DFT results

Rh_5 on OH-covered monoclinic HfO₂(1̄11) (terminal OH: 2.3 nm⁻², bridging OH: 2.3 nm⁻²) (minimum-energy configuration found, non-reacted with the surface) was studied in r²SCAN+rVV10 (remark: this method missed its lab check), where its excess energy per atom relative to the bulk metal equals 2.17 eV and its cluster binding energy per atom with respect to atoms in vacuum (> 0 if bound) equals 3.62 eV.
Within rev-vdW-DF2, Ti_4 cluster on β-Si₃N₄(101̄0) with 4.5 NH₂ and 4.5 NH groups per nm² (minimum-energy configuration found, non-reacted with the surface) (remark: the same calculation in r2SCAN+rVV10 missed its lab check; rests on an intact structure that is metastable against reacting with the surface) is found to have an excess energy per atom relative to the bulk metal of 2.02 eV, a cluster binding energy per atom with respect to atoms in vacuum (> 0 if bound) of 3.36 eV and an energy to split into supported clusters of 2 and 2 atoms of 3.37 eV.
a cluster of 2 Ru atoms on Si(111) with each top Si atom bonded to one CH₃ (minimum-energy configuration found, non-reacted with the surface) was studied in rev-vdW-DF2 (remark: the same calculation in r2SCAN+rVV10 missed its lab check; an atom lies within the surface; the lowest form lies wholly beneath the top layer; the flat form isn't level), where its excess energy per atom relative to the bulk metal equals 1.58 eV and its cluster binding energy per atom with respect to atoms in vacuum (> 0 if bound) equals 5.58 eV.
cluster of 5 Fe atoms on freestanding single-layer MoS₂ with one S vacancy per 16 top-layer S sites (minimum-energy configuration found, non-reacted with the surface) was studied in r²SCAN+rVV10 (remark: this method missed its lab check), where its excess energy per atom relative to the bulk metal equals 1.44 eV and its cluster binding energy per atom with respect to atoms in vacuum (> 0 if bound) equals 3.44 eV.
a 4-atom Ir cluster on bare monoclinic WO3(001) (lowest form found, unreacted with the surface) was studied in rev-vdW-DF2 (remark: the same calculation in r2SCAN+rVV10 missed its lab check), where its excess energy per atom relative to the bulk metal equals 2.45 eV, its cluster binding energy per atom with respect to atoms in vacuum (> 0 if bound) equals 5.26 eV and its energy to split into supported clusters of 2 and 2 atoms equals 3.46 eV.
Pt_2 on clean InP(110) (most stable structure found, including reactions with the surface) was studied in rev-vdW-DF2 (remark: the same calculation in r2SCAN+rVV10 missed its lab check; may include a change of the surface itself; an atom lies within the surface; it reacts with the surface, and a lower structure may well be missing), where its excess energy per atom relative to the bulk metal equals 0.16 eV.
Within RPBE, Pd_6 on clean TaC(100) (minimum-energy configuration found, non-reacted with the surface) (remark: the same calculation in r2SCAN+rVV10 missed its lab check; this method wrongly makes the bulk metal magnetic) is found to have an excess energy per atom relative to the bulk metal of 0.08 eV.